formula; symmetry; theory; unscreened plasma frequency [eV]; Fermi velocity v_F (rms) [×10⁵ m/s]; ρλ [×10⁻¹⁶ Ω m²]; min. plasma freq. [eV]; ħω_p (max) [eV]; resistivity scaling figure of merit ρλ for the best axis [×10⁻¹⁶ Ω m²]
Cu4Ho3Sn4; Immm; r2SCAN; 3.17; 6.40; 33.4; 2.52; 3.85; 24.1
ordered Sc2Te0.5Se0.5; P21/m; r2SCAN; 2.22; 2.55; 28.3; 1.89; 2.64; 19.5
La2NiZn; P21/m; r2SCAN; 2.48; 2.94; 26.6; 2.00; 2.77; 22.1
Rh3Si4; Pnma; r2SCAN; 3.24; 6.98; 33.2; 1.87; 4.41; 17.8
FeB-type HfSi; Pnma; r2SCAN; 2.93; 5.47; 32.4; 2.84; 3.04; 29.6
Ce3Pb3Sn4; Cmmm; r2SCAN; 3.25; 4.59; 23.6; 2.63; 3.66; 19.7
AuGa7Sr2; P-4m2; r2SCAN; 4.67; 7.75; 18.6; 3.18; 5.26; 15.2
BaPt10Y; Pmmm; r2SCAN; 4.60; 4.77; 12.0; 3.93; 5.59; 8.18